Calculated properties

Calculations on an ordered monolayer of the phosphonic acid C4H11O3P (R-PO(OH)2 → RPO3H* + H*, R = butyl, H* on a surface anion) on bare (1-102) surface of α-Al2O3 (coverage 2.74 molecules nm⁻², 2 per surface cell) with optB88-vdW on rev-vdW-DF2 geometries (remark: this kind of calculation missed its lab check; such changes were mostly too negative; protons moved, so the layer isn't quite the equation's product) yield a WF shift vs. uncoated substrate (flat-band vacuum-level step) of -0.51 eV.
With HSE06 on r2SCAN geometries, we obtain for CdTe (F-43m) with Al on 6.25% of the Cd sites (9.0×10²⁰ cm⁻³) (periodic array of neutral dopants, at the undoped r2SCAN+rVV10 lattice, no spin-orbit coupling) (remark: this method missed its lab check) a Burstein–Moss shift of the undoped host at the same electron concentration in the rigid-band approximation of 1.327 eV, an optical effective mass for the same electron doping modeled by a rigid Fermi-level shift in the undoped host of 0.359 mₑ and an unscreened Drude plasma frequency of the pure host with equivalent rigid-band electron doping of 1.86 eV.
Calculations on the reaction C2H5* → C2H4* + H* on Al-terminated D023-ZrAl3(110) with rev-vdW-DF2 yield a length of the breaking C-H bond in the transition state of 1.65 angstrom, a ν‡ (magnitude of the imaginary frequency, fixed slab) of 735 cm-1, a net adsorbate charge at the transition state from Bader analysis of -0.80 e and a zero-point energy correction to the forward activation energy of -0.17 eV.
With HSE06 ΔSCF on r2SCAN geometries, we obtain for a Ga atom (with a share of the trapped electrons; neighbours O at 1.87, 1.94 and 2.11 Å; nearest metal Zn at 2.33 Å; 1.09 Å from the defect) at an O vacancy with one H 3.9 Å away (charge -1; as H on metal; the missing O was bonded to 2 In and 1 Zn; the metals nearest to the vacant site are Ga at 1.1 Å, Zn at 1.8 Å, Zn at 2.0 Å, In at 3.3 Å and Zn at 3.4 Å) in amorphous In-Ga-Zn oxide (In:Ga:Zn = 3:1:1) (remark: not checked against measurements; a learned potential made the glass; it may ionize in a larger cell; metals trap two of the electrons, and in HSE06 such forms are almost never as stable as charge +1; without the cell's charged background, about 0.2 eV higher per unit of positive charge) a Ga 2p core-level shift (CLS) from the mean Ga binding energy in the pristine film of -0.35 eV.
With a mean-field microkinetic model on optB88-vdW//rev-vdW-DF2 (worse than guessing on published processes), we obtain for thermal ALD of Ni on Ni(111) from Ni(CH2CHCH2)2, then O2, then CH3OH (doses: 10 Pa for 2 s then 100 Pa for 10 s then 100 Pa for 10 s, with 5 s purges) (remark: this model missed its lab check; the model has no sink for the precursor's carbon, so any that stays limits growth; saturation is unsure, as dense layers rebuild the surface; unlimited, CVD-like growth from an endless supply of gas, with solid C favoured) a net per-cycle Ni growth at 300 °C of 19 atoms/nm² and a net per-cycle Ni growth at 400 °C of 77 atoms/nm².
Calculations on As_Si-Mg_Si in 4H-SiC [P63mc] (4H polytype, charge 0, spin 1/2, on the quasi-cubic site of Si and the quasi-cubic site of Si, about C1 symmetry, nucleus: Mg with 4 C at 2.06 to 2.17 Å, part of the defect, 2.17 Å from the atom with the most spin) with r2SCAN on HSE06 geometries yield a ²⁵Mg nuclear quadrupole coupling constant of 15.0 MHz and a Voronoi atomic spin population ρ of 0.052 electrons.
Calculations on O_As-V_Al in zinc-blende AlAs [F-43m] (charge 0, C3v symmetry, local vibrational mode: the 2nd highest of 5) with RPBE at r2SCAN's lattice (remark: the ground state's spin is unsure; may lie within the host's longitudinal optical band) yield a harmonic mode frequency ω (64-site supercell, Brillouin zone sampled at one point) of 410 cm-1.
Calculations on vacancy-assisted Fe migration in VN [P-6m2] (substituting for V, as a complex with a vacant V site) with DFT (r2SCAN) (remark: not checked against measurements) yield a binding energy of the solute–vacancy pair (positive values mean binding) of 0.11 eV.